PbAuNd (space group P6_3/mmc)
functional: r2SCAN+D3(BJ)
net magnetization: 1.27 μ_B/atom